First-principles data

SiOCH, modeled as methylated amorphous SiO2 with 2.8 Si-CH3 and 1.4 OH per nm², ethanethiol adsorbed, surface cell area 1.45 nm²
functional: ωB97M-V//r2SCAN+rVV10
remark: not checked against measurements; one patch of a glass that a learned potential made; the slab may have a lower form
molecular ΔE_ads (negative for binding): -0.63 eV

bare W(110) surface, MoCl5 adsorbed on a full inhibitor layer of butyltrihydroxysilane (bound by Si(nBu)(OH)3 → SiC4H11O3* + ½ H2; 5.4 per nm²), surface cell area 1.48 nm²
functional: optB88-vdW//r2SCAN+rVV10
remark: not checked against measurements; the adsorbed precursor is ionized, so this holds only at about one per cell
molecular ΔE_ads (negative for binding): -1.82 eV

bare Ru(0001) surface, tetrakis(dimethylamido)titanium adsorbed on a full inhibitor layer of bis(dimethylamino)dimethylsilane (bound by SiMe2(NMe2)2 → SiC6H17N2* + ½ H2; 1.9 per nm²), less one molecule per cell,, surface cell area 1.57 nm²
functional: optB88-vdW//r2SCAN+rVV10
remark: not checked against measurements; it binds more strongly between the inhibitors
molecular ΔE_ads (negative for binding): -1.33 eV

beta-Si3N4 (0001) with 6.0 OH and 6.0 NH groups per nm², bis(ethylcyclopentadienyl)ruthenium adsorbed on a full inhibitor layer of (dimethylamino)trimethylsilane (bound by SiMe3(NMe2) + H* → SiC3H9* + C2H7N; 2.0 per nm²), less one molecule per cell,, surface cell area 1.50 nm²
functional: ωB97M-V//r2SCAN+rVV10
remark: not checked against measurements; the slab has a lower form
molecular ΔE_ads (negative for binding): -1.24 eV